DFT results

Calculations on Y8Pt3Te4Se [R-3m] with r2SCAN+rVV10 yield an E_form of -1.52 eV per atom.

With r2SCAN, we obtain for K₂RhO₂F [P3̄m1, #164] an E_form of -1.78 eV per atom.